Calculations on Ag2 S1 Se1 Sn1 Te1 (Cc) with r2SCANh yield an energy of mixing from Ag2SnSe2Te and Ag2SnS2Te in the Cmc21 structure of -0.682 meV/atom.